Calculations on a P interstitial in chalcopyrite GaInP2 with r2SCAN with HSE06 band edges yield a transition level above valence band (+1/0) of 0.99 eV, a transition level below conduction band (+1/0) of 0.97 eV, a transition level above valence band (0/-1) of 1.28 eV and a transition level below conduction band (0/-1) of 0.68 eV.
With DFT (r2SCAN), we obtain for a neutral B vacancy in Sr6YRhB6O18 [R-3] (B-rich) a formation energy of 8.6 eV.